Computed values

We ran r2SCAN+rVV10 on silver iron oxide [I-42d] and found that its net magnetic moment μ is 0.00 μB per atom.